Ti5Fe4Sb4 (No. 160) | HSE06 hybrid DFT | theoretical electronic band gap: 0.00 eV
PbUS3 (Pnma) | r2SCAN+rVV10 | atomic volume: 27.0 A^3/atom